Simulation summary

- cristobalite silicon(IV) oxide (No. 92), (100) surface, thickness t = 5.0 Å: DFT (r2SCAN) mean nearest-neighbour (NN) spacing 1.621 Å, slab thickness d between the centres of the outermost atoms 2.119 Å, closest atom–atom distance 1.607 Å
- B2 ruthenium monosilicide, (110) surface, thickness t = 10.3 Å: DFT (PBEsol) mean nearest-neighbour (NN) spacing 2.473 Å, slab thickness d between the centres of the outermost atoms 8.303 Å, closest atom–atom distance 2.427 Å
- GeSb2SeTe3 (No. 160), atomically thin sheet, 1L: rVV10 mean nearest-neighbour (NN) spacing 2.964 Å, vertical height h between the lowest and highest atoms 11.25 Å, lattice parameter along the a axis 4.242 Å
- zinc telluride (ZnTe) (No. 216), (110) surface, thickness t = 4.3 Å: DFT (PBEsol) mean nearest-neighbour (NN) spacing 2.560 Å, slab thickness d between the centres of the outermost atoms 2.634 Å, closest atom–atom distance 2.560 Å
- Ni2AuIn2 (No. 156), (11-20) surface, thickness t = 8.6 Å: DFT (PBEsol) mean nearest-neighbour (NN) spacing 2.554 Å, slab thickness d between the centres of the outermost atoms 6.922 Å, closest atom–atom distance 2.506 Å
- LaYGeI2 (No. 160), atomically thin sheet, 1L: PBE+D3(BJ) mean nearest-neighbour (NN) spacing 3.060 Å, vertical height h between the lowest and highest atoms 7.316 Å, lattice parameter along the a axis 4.311 Å
- scheelite-type barium tungsten oxide (No. 88), (001) surface, thickness t = 12.9 Å: DFT (PBE) mean nearest-neighbour (NN) spacing 1.966 Å, slab thickness d between the centres of the outermost atoms 11.54 Å, closest atom–atom distance 1.788 Å
- zinc-blende gallium bismide, (110) surface, thickness t = 9.1 Å: DFT (PBE) mean nearest-neighbour (NN) spacing 2.779 Å, slab thickness d between the centres of the outermost atoms 7.459 Å, closest atom–atom distance 2.770 Å